Computed values

Calculations on Mg3Cd3S4Se2 in P3m1 (+3% biaxial strain in the (0001) plane, other dimensions held) with GGA-PBEsol yield an average electron effective mass of 0.16 mₑ.
Calculations on trigonal CsHgInF6 in P312, #149 with HSE yield an average electron effective mass of 0.71 mₑ.
With GGA-PBEsol, we obtain for KAgC2N2 in R-3m an average electron effective mass of 0.82 mₑ.
Calculations on triclinic MnC18N5H16O4 in P-1, #2 (+3% strain applied along the [001] axis) with mBEEF (remark: doubtful) yield an average electron effective mass of 3.05 mₑ.
Calculations on orthorhombic ordered Mg0.75Hg0.25S in Pmm2, #25 with GGA-PBEsol yield an average electron effective mass of 0.23 mₑ.
With PBEsol+D3(BJ), we obtain for orthorhombic LiCuAlGaSe4 in Aem2, #39 an average electron effective mass of 0.13 mₑ.
Calculations on monoclinic AuCl3 in P21/c, #14 with rev-vdW-DF2 yield an average electron effective mass of 1.77 mₑ.
With LDA, we obtain for trigonal Ga5Al3Te3Se5 in P3m1, #156 (under 1 GPa) (remark: doubtful: the gap is so narrow that the bands may be inverted) an average electron effective mass of 0.36 mₑ.
Calculations on monoclinic C2H4N2O2 in P21/c, #14 (under 1.5 GPa) with HLE17 yield an average electron effective mass of 1.91 mₑ.
Calculations on monoclinic C4H8Cl2N8Zn in P21/c, #14 (under 3 GPa) with r²SCAN+D3(BJ) yield an average electron effective mass of 2.20 mₑ.
With LAK, we obtain for tetragonal Pb3CdSe4 in I4/mmm, #139 an average electron effective mass of 0.29 mₑ.
Calculations on hexagonal La2ScFeO6 in P-6m2, #187 with MS2 yield an average electron effective mass of 0.68 mₑ.
With MS2, we obtain for hexagonal Kr in P63/mmc, #194 (under 1.5 GPa) an average electron effective mass of 0.44 mₑ. Experimentally, Kr (solid, Fm-3m) at ambient pressure has an electron mass of 0.5 m_e (from Wannier series of methyl iodide impurity, impurity absorption spectra).
Calculations on BeHgZn2Se4 in R3m (+1% uniaxial strain along [0001]) with GGA-PBEsol (remark: doubtful: the gap is so narrow that the bands may be inverted) yield an average electron effective mass of 0.06 mₑ.
With r²SCAN, we obtain for tetragonal K2GaH5 in P4/mmm, #123 an average electron effective mass of 0.41 mₑ.
With optB88-vdW, we obtain for orthorhombic Ga5AlP2As4 in Pmm2, #25 (+3.6% shear, axes [010] and [001]) an average electron effective mass of 0.06 mₑ.